Compound & Space group & Case & Theory & Remark & Electron affinity [eV] \\
\hline
Cd3S2Te & Imm2 & (010) surface, 12.8 Å thick layer & r2SCAN+D3(BJ)-ATM+SOC & - & 4.14 \\
ordered InP0.5Sb0.5 & I-42d & (110) surface, 6.6 Å thick layer & DFT-HSE06 & - & 4.33 \\
3R-AlCuO2 & - & (11-20) surface, 8.5 Å thick layer & DFT-r2SCAN & - & 2.75 \\
ZrSHCl & R3m & sheet, 1 layer & mBEEF & doubtful & 4.68 \\